We ran PBEsol ΔSCF on r2SCAN+rVV10 geometries on a C atom (bonded to 3 H and C; one of 3 alike) of intact adsorbed AlEt3 on Si(100)-(2×1) with one OH and one H coadsorbed on each dimer in a non-alternating arrangement along the row (adsorbed at a surface density of 0.85 × 10¹⁴ per cm²) (remark: its lab check passed, but had no case like this) and found that its core-level C 1s binding energy (from the vacuum level of the adsorbate-free surface, calibrated to one measured line) is 288.58 eV.

We ran HSE06 ΔSCF on r2SCAN+rVV10 geometries on a C atom (bonded to H and 2 C; one of 3 alike) of intact adsorbed pyridine on HfO2(-111) (monoclinic, fluorinated, F coverage 18.3 nm⁻²) (adsorbed at a surface density of 0.76 × 10¹⁴ per cm²) (remark: its lab check passed, but had no case like this; the surface is metastable, as it has a lower form; a bond of the surface opens) and found that its core-level C 1s binding energy (from the vacuum level of the adsorbate-free surface, calibrated to one measured line) is 291.45 eV.

When a C atom (bonded to N and C) of gaseous acetonitrile (MeCN) (gas phase, single molecule) is calculated with r2SCAN ΔSCF on r2SCAN+rVV10 geometries, the core-level C 1s binding energy (from the vacuum level, calibrated to one measured line) is 292.75 eV, the core-level C 1s binding-energy shift (relative to C bonded to 4 H in gaseous CH4) is 1.91 eV, the initial-state part of the C 1s shift (relative to C bonded to 4 H in gaseous CH4) is 1.73 eV and the final-state (screening) part of the C 1s shift (relative to C bonded to 4 H in gaseous CH4) is 0.18 eV.

We ran r2SCAN ΔSCF on r2SCAN+rVV10 geometries on a C atom (in a molecule with no bond to the surface; bonded to H and 2 C) of intact adsorbed hexafluoroacetylacetone (enol) on CH3-terminated amorphous SiO2 (4.1 Si-CH3 nm⁻²) (adsorbed at a surface density of 0.69 × 10¹⁴ per cm²) (remark: its lab check passed, but had no case like this; one small patch, and a learned potential made the glass; at best metastable, as a reacted form is lower) and found that its core-level C 1s binding energy (from the vacuum level of the adsorbate-free surface, calibrated to one measured line) is 290.50 eV.

We ran RPBE ΔSCF on r2SCAN+rVV10 geometries on a C atom (in C4H10Ga; bonded to 2 H, C and Ga; one of 2 alike) of reacted GaEt3 (split into C4H10Ga (on Co and Si) and C2H5 (on Si)) on bare CoSi2(111), ending in a Si-Co-Si trilayer (coverage 0.91 per nm²) (remark: its lab check passed, but had no case like this; other products may be lower) and found that its core-level C 1s binding energy (from the Fermi level, calibrated to one measured line) is 283.00 eV.

When a C atom (in C4H11NSi; bonded to 3 H and C; one of 2 alike) of the adsorbed product of the step N-SiH2(NEt2)* + H → N-SiH2(NEtCHMe)* + H2 (earlier: SiH2(NEt2)2 binds at N-H and loses NEt2 as HNEt2) on β-Si3N4(0001) with 6.0 NH2 and 6.0 NH per nm² (coverage 0.67 per nm²) is calculated with r2SCAN ΔSCF on r2SCAN+rVV10 geometries (remark: its lab check passed, but had no case like this; the product may have lower forms), the core-level C 1s binding energy (from the vacuum level of the adsorbate-free surface, calibrated to one measured line) is 289.34 eV.

When a C atom (bonded to H and 2 C; one of 5 alike) of intact adsorbed aniline on amorphous InGaZnO4 bearing 6.9 OH groups per square nanometer (adsorbed at a surface density of 0.86 × 10¹⁴ per cm²) is calculated with HSE06 ΔSCF on r2SCAN+rVV10 geometries (remark: its lab check passed, but had no case like this; one small patch, and a learned potential made the glass; the surface is metastable, as it has a lower form), the core-level C 1s binding energy (from the vacuum level of the adsorbate-free surface, calibrated to one measured line) is 289.95 eV.

We ran HSE06 ΔSCF on r2SCAN+rVV10 geometries on a C atom (bonded to 3 H and N; C-N 1.45 Å; one of 2 alike) of intact adsorbed SiH(NMe2)3 on clean (10-10) surface of AlN (adsorbed at a surface density of 1.08 × 10¹⁴ per cm²) (remark: its lab check passed, but had no case like this; at best metastable, as a reacted form is lower) and found that its core-level C 1s binding energy (from the vacuum level of the adsorbate-free surface, calibrated to one measured line) is 292.49 eV.

When a C atom (in C5H4; bonded to H and 2 C, and to Ru of the surface; C-C 1.47 to 1.48 Å, C-surface Ru 2.10 Å; one of 2 alike) of the adsorbed product of the step C5H5* → C5H4* + H* (earlier: Cp is adsorbed alone) on clean Ru(0001) surface (adsorbed at a surface density of 0.99 × 10¹⁴ per cm²) is calculated with r2SCAN ΔSCF on r2SCAN+rVV10 geometries (remark: its lab check passed, but had no case like this; the product may have lower forms), the core-level C 1s binding energy (from the Fermi level, calibrated to one measured line) is 283.63 eV.

We ran r2SCAN ΔSCF on r2SCAN+rVV10 geometries on a C atom (in C4H9S; bonded to 3 H and C) of reacted BuSH (split into C4H9S (on Co) and H (on Co)) on clean Co(0001) surface (adsorbed at a surface density of 1.19 × 10¹⁴ per cm²) (remark: its lab check passed, but had no case like this; other products may be lower; the hole is probably overscreened in this small cell) and found that its core-level C 1s binding energy (from the Fermi level, calibrated to one measured line) is 284.52 eV.

We ran HSE06 ΔSCF on r2SCAN+rVV10 geometries on a C atom (in C5H6OZr; bonded to H, 2 C and Zr; one of 5 alike) of the adsorbed product of the step (O)2Zr(C5H5)(NMe2)* + H2O → (O)2Zr(C5H5)(OH)* + HNMe2 (earlier: ZrCp(NMe2)3 binds at O-H and loses NMe2 as HNMe2, then the grafted group loses NMe2 as HNMe2 to another O-H) on hydroxylated monoclinic ZrO2(-111) surface (4.5 bridging OH/nm²) (adsorbed at a surface density of 0.75 × 10¹⁴ per cm²) (remark: its lab check passed, but had no case like this; the product may have lower forms) and found that its core-level C 1s binding energy (from the vacuum level of the adsorbate-free surface, calibrated to one measured line) is 289.37 eV.

We ran PBEsol ΔSCF on r2SCAN+rVV10 geometries on a C atom (in CH3Cl2Si; bonded to 3 H and Si) of reacted SiMeCl3 (split into CH3Cl2Si (on Rh) and Cl (on Rh)) on clean Rh(111) surface (adsorbed at a surface density of 1.01 × 10¹⁴ per cm²) (remark: its lab check passed, but had no case like this; other products may be lower) and found that its core-level C 1s binding energy (from the Fermi level, calibrated to one measured line) is 284.01 eV.

When a C atom (in C10H9ClHf; bonded to 2 C and Hf, and to 2 Mo of the surface) of reacted HfCp2Cl2 (split into C10H9ClHf (on Mo), H (on Mo) and Cl (on Mo)) on clean Mo(110) surface (adsorbed at a surface density of 0.89 × 10¹⁴ per cm²) is calculated with RPBE ΔSCF on r2SCAN+rVV10 geometries (remark: its lab check passed, but had no case like this; other products may be lower), the core-level C 1s binding energy (from the Fermi level, calibrated to one measured line) is 284.20 eV.

We ran r2SCAN ΔSCF on r2SCAN+rVV10 geometries on a C atom (in C7H18NSi, which has no bond to the surface; bonded to 2 H, N and C; one of 2 alike) of reacted trimethyl(pyrrolidino)silane (turned into C7H18NSi (with H from the slab, with no bond to the surface)) on TiN(111), with a full layer of O in the places of the next N, and H on one O in three (coverage 1.08 per nm²) (remark: its lab check passed, but had no case like this; an idealized termination; other products may be lower; the hole is probably overscreened in this small cell; a charge-transfer final state, so the main line may lie higher) and found that its core-level C 1s binding energy (from the Fermi level, calibrated to one measured line) is 287.62 eV.

When a C atom (bonded to 3 H and C; one of 6 alike) of gaseous bis(tert-butylimido)bis(dimethylamido)molybdenum (Mo(NtBu)2(NMe2)2) (gas phase, single molecule) is calculated with PBEsol ΔSCF on r2SCAN+rVV10 geometries (remark: its lab check passed, but lacked some of these elements), the core-level C 1s binding energy (from the vacuum level, calibrated to one measured line) is 289.91 eV and the core-level C 1s binding-energy shift (relative to C bonded to 4 H in gaseous CH4) is -0.93 eV.

We ran RPBE ΔSCF on r2SCAN+rVV10 geometries on a C atom (bonded to H, 2 C and Ru, and to Ru of the surface; one of 2 alike) of intact adsorbed (benzene)(1,3-cyclohexadiene)ruthenium on clean (110) surface of RuAl (adsorbed at a surface density of 1.00 × 10¹⁴ per cm²) (remark: its lab check passed, but had no case like this; partly dissociated, with a bond stretched by over 18%; at best metastable, as a reacted form is lower) and found that its core-level C 1s binding energy (from the Fermi level, calibrated to one measured line) is 285.01 eV.